Simulation summary

With LDA, we obtain for tetragonal PbSnSeTe [P4/mmm] (+3% equibiaxial strain in (001), other strain components zero) a calculated band gap of 0.00 eV.
Calculations on hexagonal Co2Ni2SiGe [P-6m2] (2 GPa) with PET-OMat-S (machine-learned potential) yield a volume of 11.2 Å³/atom.
Calculations on orthorhombic Al3PAsSb [Imm2] (lattice parameters set to Ga3PAsSb values) with LDA yield a mean distance to the nearest neighbour of 2.431 Å and a mean distance from the Al site to its 4 nearest neighbours of 2.463 Å.
With PBEsol, we obtain for tetragonal PbSn4Se5 [I4/mmm] a density of 6.718 g/cm³, a mean distance to the nearest neighbour of 2.962 Å, a lattice constant a of 4.222 Å, a lattice constant c of 29.87 Å and a mean distance from the Se site to its 6 nearest neighbours of 2.986 Å.